Simulation summary

Formula; Space group; Case; Theory; Result
SnAl3Nb12; Pmmm, no. 47; neutral aluminum-on-niobium antisite (site 2 of 5), 32 atoms/cell; HSE06 hybrid DFT; mean density of states in a window of roughly ±0.4 eV centred on EF 0.794 states/eV per atom
Sr4TaTi3O12; Im-3m; -; GGA-PBEsol; mean density of states in a window of roughly ±0.4 eV centred on EF 0.162 states/eV per atom
TaZr2HfSe8; C2/m, no. 12; neutral vacancy on the selenium sublattice (site 2 of 4), 24 atoms/cell; r2SCAN meta-GGA; mean density of states in a window of roughly ±0.4 eV centred on EF 0.465 states/eV per atom
Al3NiPtCo; P4/mmm, no. 123; -; r2SCAN+rVV10; mean density of states in a window of roughly ±0.4 eV centred on EF 0.414 states/eV per atom
AlZn2PtY4; R-3m, no. 166; -; GGA-PBEsol; mean density of states in a window of roughly ±0.4 eV centred on EF 0.587 states/eV per atom
Ca2Pd4Ge3Si; C222; La substituting for Ca, 1 in 6; HSE06 hybrid DFT; mean density of states in a window of roughly ±0.4 eV centred on EF 0.349 states/eV per atom
NbRu5NiAl5; I-4m2; neutral Al vacancy (site 3 of 3), 24-atom cell; HSE06 hybrid DFT; mean density of states in a window of roughly ±0.4 eV centred on EF 0.406 states/eV per atom
Zr5Al3N; P63/mcm; S substituting for N, 1 in 4; TPSS; mean density of states in a window of roughly ±0.4 eV centred on EF 0.728 states/eV per atom
HgCdOSe; Pca21, no. 29; -; optB88-vdW; mean density of states in a window of roughly ±0.4 eV centred on EF 0.249 states/eV per atom
Ga3PdSc4; Pmm2, no. 25; neutral vacancy on the gallium sublattice (site 1 of 3), 32 atoms/cell; r2SCAN meta-GGA; mean density of states in a window of roughly ±0.4 eV centred on EF 0.736 states/eV per atom
Mo3WTaN5; P3m1, no. 156; tungsten-site chromium, substitution level 1/4; r2SCAN meta-GGA; "mean density of states in a window of roughly ±0.4 eV centred on EF 0.465 states/eV per atom; degree of spin polarisation around EF 3.69 %; maximum site-projected spin moment 2.513 μB"
ScY2La3Te6; C2/m, no. 12; neutral vacancy on the tellurium sublattice (next to 3 La, 1 Sc and 2 Y), 36 atoms/cell; r2SCAN meta-GGA; mean density of states in a window of roughly ±0.4 eV centred on EF 0.699 states/eV per atom